{"compound": "LiAg2Sb", "space_group": "Fm-3m, no. 225", "method": "GGA-PBEsol", "lattice constant a [Å]": 6.638, "density [g/cm³]": 7.822, "mean distance to the nearest neighbour [Å]": 2.874}